compound & system & theory & mean Born effective charge of N (perpendicular to c) [e] & mean Born effective charge of N (along c) [e] \\
\hline
Sr and Si co-doped wurtzite GaN (25% and 25% of cation sites, respectively) & zero external stress, random alloy modelled by one Ga24Sr12Si12N48 SQS & r2SCAN+rVV10 & -2.73 & -2.81 \\